Computed values

Q: What does DFT (PBEsol) give for the (110) surface of Sr3Zn3Ga (P-1) (8.4 Å film)?
A: The surface energy γ is 0.73 J m-2.

Q: What does DFT (PBEsol) give for the (100) facet of Y<sub>2</sub>Co<sub>2</sub>Ga intermetallic (Cmmm) (5.6 Å thick film)?
A: The surface energy γ is 1.64 J m-2.

Q: What does r2SCAN+SOC give for the (100) surface of YTaGe (P4/nmm) (6.0 Å film)?
A: The surface energy γ is 1.95 J m-2.

Task: estimate the r2SCAN+rVV10 result for the (110) facet of MgSc<sub>3</sub>In<sub>2</sub> intermetallic (P4/mmm) (10.0 Å thick film).
Answer: surface energy γ 1.28 J m-2

Task: estimate the DFT-LDA result for the (110) facet of ordered Sn<sub>0.8</sub>Ge<sub>0.2</sub>Se (I4) (13.1 Å thick film) (remark: doubtful: it includes the strain energy of another functional's geometry).
Answer: surface energy γ 0.38 J m-2

Task: estimate the PET-OMAD-S+D3(BJ) (machine-learned potential) result for the (110) facet of SrScAgSeTe<sub>2</sub> (Cmcm) (8.1 Å thick film).
Answer: surface energy γ 0.93 J m-2

Task: estimate the DFT-LDA result for the (100) facet of strontium iridium silicide (SrIrSi) (P4/nmm) (12.2 Å thick film) (remark: doubtful: it includes the strain energy of another functional's geometry).
Answer: surface energy γ 1.27 J m-2

Q: What does r2SCAN meta-GGA give for the (100) facet of Ba<sub>6</sub>Au<sub>2</sub>Al intermetallic (Fmmm) (11.4 Å thick film)?
A: The surface energy γ is 0.40 J m-2.

Task: estimate the HSE06 hybrid DFT result for the (110) facet of SrAuAg intermetallic (Pnma) (6.0 Å thick film) (remark: doubtful: it includes the strain energy of another functional's geometry).
Answer: surface energy γ 0.72 J m-2

Task: estimate the vdW-DF3-opt2 result for the (10-10) facet of La<sub>3</sub>Rh<sub>2</sub>NiSn<sub>3</sub> intermetallic (P-62m) (19.4 Å thick film) (remark: doubtful: it includes the strain energy of another functional's geometry).
Answer: surface energy γ 1.27 J m-2

Q: What does MS0 give for the (100) surface of TiVAs (P4/nmm) (10.6 Å film) (remark: doubtful: it includes the strain energy of another functional's geometry)?
A: The surface energy γ is 2.13 J m-2.

Task: estimate the r2SCAN+SOC result for the (11-20) facet of lanthanum rhodium germanide (LaRhGe) (P6<sub>3</sub>/mmc) (4.2 Å thick film) (remark: doubtful: it includes the strain energy of another functional's geometry).
Answer: surface energy γ 1.20 J m-2

Q: What does r2SCAN meta-GGA give for the (10-10) facet of Mg<sub>6</sub>ZnIn<sub>2</sub> intermetallic (P-62m) (14.0 Å thick film)?
A: The surface energy γ is 0.68 J m-2.

Q: What does PET-OMat-S (machine-learned potential) give for the (110) facet of MgWRh<sub>2</sub> intermetallic (P4/mmm) (6.1 Å thick film)?
A: The surface energy γ is 2.08 J m-2.

Task: estimate the PET-OMat-S (machine-learned potential) result for the (100) facet of Pd<sub>4</sub>Au<sub>3</sub>Al intermetallic (I4/mmm) (4.1 Å thick film).
Answer: surface energy γ 1.15 J m-2

Task: estimate the DFT (PBEsol) result for the (10-10) surface of CoMoAs2 (P63/mmc) (5.9 Å film).
Answer: surface energy γ 1.81 J m-2